Within r2SCAN meta-GGA, Zr2V4Al3N3 [C2/c] is found to have a product of resistivity and electron mean free path along the least favourable axis of 61.4 ×10⁻¹⁶ Ω m².

Ti3Ir2Cu [Cmmm, no. 65] was studied in r2SCAN meta-GGA, where its interband ε_2 averaged over 800–2500 nm equals 39.

Ba3Fe3O8 [Amm2, no. 38] was studied in HSE06 hybrid DFT, where its calculated VBM–CBM gap equals 0.17 eV.

PbPt2O4 [P-1, no. 2] was studied in r2SCAN meta-GGA, where its stiffness coefficient c45 equals 9.8 GPa, its stiffness coefficient c46 equals 4.4 GPa and its stiffness coefficient c56 equals 6.5 GPa.